{"compound": "Ag1 B1 C4 N4", "space_group": "P-43m", "method": "TASK", "mean electron effective mass [m_e]": 2.84}
{"compound": "Cd3 Mg2 S1 Se1 Te3", "space_group": "C222₁", "method": "PBEsol", "mean electron effective mass [m_e]": 0.13}
{"compound": "h-BN", "space_group": "P6₃/mmc", "method": "MS2", "mean electron effective mass [m_e]": 0.53}
{"compound": "C₃H₅AuIN", "space_group": "P2₁/m", "method": "r2SCAN+D3(BJ)", "remark": "doubtful", "mean electron effective mass [m_e]": 4.08}
{"compound": "Cu1 S2 Sc1", "space_group": "R-3m", "method": "PBEsol", "mean electron effective mass [m_e]": 0.65}
{"compound": "Ga2Al2PAs3", "space_group": "P3m1", "system": "+2% uniaxial strain along [0001], other dimensions held", "method": "SCAN", "remark": "doubtful", "mean electron effective mass [m_e]": 0.09}
{"compound": "Ag1 Sc1 Se2", "space_group": "P3m1", "method": "r2SCAN", "mean electron effective mass [m_e]": 0.89}
{"compound": "Cs3 O4 Sb1", "space_group": "Imm2", "method": "HLE16", "mean electron effective mass [m_e]": 0.87}
{"compound": "MgCd3Te4", "space_group": "P-43m", "method": "PBEsol", "mean electron effective mass [m_e]": 0.09}
{"compound": "Hg1 K2 Si1 Te4", "space_group": "P4₂/mcm", "system": "P-42m-type order, 0% pairs of dissimilar atoms", "method": "r2SCAN", "remark": "doubtful: the gap is so narrow that the bands may be inverted", "mean electron effective mass [m_e]": 0.19}
{"compound": "Ga1 Mg2 N4 Sb1", "space_group": "Pmc2₁", "method": "BEEF-vdW", "mean electron effective mass [m_e]": 0.15}
{"compound": "Ag1 C2 K1 N2", "space_group": "R-3m", "system": "uniaxial [1-100] strain of -3%, laterally clamped", "method": "TASK", "remark": "doubtful", "mean electron effective mass [m_e]": 0.97}